Mg2PPd (Fm-3m, cubic); r²SCAN; total magnetic moment per atom: 0.00 μB/atom
MgNiGa2 (Fm-3m); r²SCAN; total magnetic moment per atom: 0.00 μB/atom